Computed values

[DFT-r2SCAN] CaZnW₂O₈ [I4̄]: density = 6.991 g/cm³, mean distance to the nearest neighbour = 1.885 Å, lattice constant a = 5.109 Å, lattice constant c = 10.94 Å, mean distance from Ca to its 8 nearest neighbours = 2.391 Å, mean distance from Zn to its 8 nearest neighbours = 2.316 Å
[PET-MAD-S 1.6 (machine-learned potential)] Ga₂AlSbAs₂ [C222]: bulk modulus = 65 GPa